{"compound": "RuO2", "space_group": "P42/mnm", "system": "interstitial B, most stable site, B next to 4 O", "method": "DFT-r2SCAN", "remark": "run without spin, though r2SCAN would give the crystal moments", "shortest B-O distance [Å]": 1.49, "distance of B from the nearest ideal O site [Å]": 1.80}